Computed values

HSE06 (partly with r2SCAN force constants) + T-matrix and Boltzmann transport predicts that Ca at the Zn position in indium gallium zinc oxide (No. 160) (ordered structure, neutral charge state, defect concentration 1×10²⁰ cm⁻³) (remark: the same calculation in r2SCAN missed its lab check; the real, disordered material conducts heat much less well) has a mean defect-induced phonon scattering rate at 0.5 THz of 0.028 ns⁻¹, a mean defect-induced phonon scattering rate at 1 THz of 0.42 ns⁻¹ and a mean defect-induced phonon scattering rate at 1.5 THz of 3.2 ns⁻¹.